Within LDA, Ag3 Nb4 in P6/mmm, No. 191 (remark: doubtful: it includes the strain energy of another functional's geometry) is found to have a formation enthalpy of 0.29 eV atom⁻¹.